[r2SCAN] amorphous InGaZnO₄, Ga atom (bonded to 5 O; 3.84 Å from the defect) at an O vacancy holding one H (charge +1; as H on metal; the missing O was bonded to 3 In and 1 Zn; nearest metals Zn at 1.8 Å, In at 2.1 Å, In at 2.4 Å, In at 2.5 Å and Ga at 3.6 Å) (remark: not checked against measurements; a learned potential made the glass; without the cell's charged background, about 0.2 eV higher per unit of positive charge; with the core hole its sign may differ): initial-state ΔBE(Ga 1s) vs. the Ga mean in the defect-free film = 0.27 eV, initial-state Ga 1s core-level shift (CLS) from the same atom's binding energy in the pristine structure = 0.24 eV
[r²SCAN+rVV10] amorphous SiO₂ (4.1 F nm⁻²), ligand transfer F* + BCl3 → Cl* + BFCl2, which hands Cl to a top Si atom (originally bonded to 3 O and 1 F), 1.45 nm² supercell (remark: one patch of a glass that a learned potential made): ZPE correction to the activation energy from the adsorbed state = -0.01 eV, ΔZPE‡ (separated reactants → TS) = 0.00 eV, ZPVE correction to the adsorption energy before reaction = 0.02 eV, zero-point energy correction to the reaction energy, from separated reactants to separated products = 0.00 eV